bare TiN(100) surface, bis(cyclopentadienyl)ruthenium adsorbed on a full inhibitor layer of bis(dimethylamino)dimethylsilane (bound by SiMe2(NMe2)2 → SiC4H12N* + C2H6N*; 1.1 per nm²), less one molecule per cell,, 1.78 nm² supercell by r2SCAN+rVV10 → shortest distance from the molecule's C to the surface's Ti 2.91 Å, height of the precursor's Ru above the undisturbed layer's top heavy atom 1.8 Å, net Bader charge of the adsorbed molecule -0.04 e